Calculated properties

| compound | symmetry | theory | result |
|---|---|---|---|
| Cs₂NaCrCl₆ (cesium sodium chromium chloride) | Fm3̄m, No. 225 | HSE06 hybrid DFT | theoretical band-gap energy 3.83 eV |
| TlCuBr5 | C2/c | r²SCAN+rVV10 | volume per atom 32.0 Å3/atom |
| Li₄PmHo₃Se₈ (lithium promethium holmium selenide) | R3̄m, No. 166 | r2SCAN meta-GGA | minimum Li–Se interatomic distance 2.80 Å; minimum Ho–Se interatomic distance 2.85 Å; minimum Pm–Se interatomic distance 2.91 Å |
| ScRu2Be2 | P4/mbm | r2SCAN meta-GGA | mean atoms-in-molecules (AIM) charge on Sc 1.52 e; mean atoms-in-molecules (AIM) charge on Ru -2.11 e; mean atoms-in-molecules (AIM) charge on Be 1.36 e |